Simulation summary

AlxGa1−xN (x = 0.9375)/GaN grown on Al0.6875Ga0.3125N(0001) by HSE06 with spin–orbit coupling (remark: this method failed a lab check: barrier for holes) -> valence band offset ΔE_v (positive if lower in GaN) -0.732 eV
GaSb/Hg0.0625Zn0.9375Te on GaSb(110) by HSE06 with spin–orbit coupling -> valence band offset ΔE_v (positive if lower in Hg0.0625Zn0.9375Te) 0.709 eV, calculated E_g(GaSb) 0.593 eV, calculated E_g(Hg0.0625Zn0.9375Te) 1.77 eV
KNbxSb1−xO3 (x = 0.5)/KTaO3 grown on GdScO3(001) by a dielectric-dependent hybrid with spin–orbit coupling -> valence band offset ΔE_v (positive if lower in KTaO3) -0.232 eV, calculated E_g(KNb0.5Sb0.5O3) 4.65 eV, calculated E_g(KTaO3) 3.80 eV
KxAg1−xNbO3 (x = 0.5)/KTaxSb1−xO3 (x = 0.5) grown on SrTiO3(001) by a dielectric-dependent hybrid with spin–orbit coupling -> valence band offset ΔE_v (positive if lower in KTa0.5Sb0.5O3) 1.10 eV, calculated E_g(K0.5Ag0.5NbO3) 2.59 eV, calculated E_g(KTa0.5Sb0.5O3) 5.48 eV
InAs1−xSbx (x = 0.5625)/InAs0.125P0.5625Sb0.3125 grown on GaSb(001) by HSE06 with spin–orbit coupling (remark: a layer has next to no gap) -> valence band offset ΔE_v (positive if lower in InAs0.125P0.5625Sb0.3125) 0.424 eV, calculated E_g(InAs0.4375Sb0.5625) 0.0167 eV
In0.3125Ga0.6875As0.3125Sb0.6875/Al0.0625Ga0.9375Sb on InAs(001) by HSE06 with spin–orbit coupling -> valence band offset ΔE_v (positive if lower in Al0.0625Ga0.9375Sb) -0.0888 eV, calculated E_g(Al0.0625Ga0.9375Sb) 0.652 eV
β-In0.25Ga1.75O3/β-Al0.5In0.5GaO3 on β-Ga2O3(010) by a dielectric-dependent hybrid with spin–orbit coupling (remark: this method failed a lab check: barrier for holes) -> valence band offset ΔE_v (positive if lower in β-Al0.5In0.5GaO3) -0.257 eV
SrGeO3/SrTiO3 grown on SrTiO3(001) by a dielectric-dependent hybrid with spin–orbit coupling -> valence band offset ΔE_v (positive if lower in SrTiO3) -0.143 eV, calculated E_g(SrGeO3) 2.21 eV, calculated E_g(SrTiO3) 3.45 eV
In0.0625Al0.8125Ga0.125N/Al0.0625Ga0.9375N on GaN(0001) by HSE06 with spin–orbit coupling (remark: this method failed a lab check: barrier for holes) -> valence band offset ΔE_v (positive if lower in Al0.0625Ga0.9375N) -0.408 eV
KNbO3/BaxCa1−xTiO3 (x = 0.5) grown on PbTiO3(001) by a dielectric-dependent hybrid with spin–orbit coupling -> valence band offset ΔE_v (positive if lower in Ba0.5Ca0.5TiO3) -0.162 eV, calculated E_g(KNbO3) 2.96 eV, calculated E_g(Ba0.5Ca0.5TiO3) 3.37 eV
GaN/In0.1875Al0.4375Ga0.375N grown on GaN(10−10) by HSE06 with spin–orbit coupling (remark: this method failed a lab check: barrier for holes) -> valence band offset ΔE_v (positive if lower in In0.1875Al0.4375Ga0.375N) 0.105 eV
ZnO/MgxZn1−xO (x = 0.125) grown on In0.3125Al0.6875N(0001) by HSE06 with spin–orbit coupling (remark: this method failed a lab check: barrier for holes) -> valence band offset ΔE_v (positive if lower in Mg0.125Zn0.875O) 0.100 eV